r2SCAN on r2SCAN+rVV10 geometries predicts that a surface Mo atom (bonded to 10 Mo, and to Si of the adsorbate; level with the adsorbate-free surface's top heavy atom) beside the adsorbed product of the step SiMe3(NMe2) → SiMe3* + NMe2* on clean Mo(110) (areal coverage of 0.89 per square nanometer) (remark: the product may have lower forms) has a Bader atomic charge q(Mo) in the electronic ground state of 0.02 e and a final-state partial charge on Mo from Bader analysis, including the charge of the core hole of -0.46 e.